Task: estimate the DFT-HSE06 result for Be on Si's site next to interstitial H in 4H-SiC (P63mc) (4H polytype, charge 0, spin 1/2, on the quasi-cubic site of Si, about C1 symmetry, nucleus: C with 3 Si at 1.86 to 1.87 Å and 1 Be at 1.93 Å, with the most spin).
Answer: A(¹³C) principal value (smallest in magnitude) 0.48 MHz, principal ¹³C hyperfine coupling constant of intermediate magnitude 0.59 MHz, ¹³C hyperfine tensor eigenvalue with the largest absolute value 87.9 MHz and core polarisation term of the ¹³C isotropic HFCC -33.4 MHz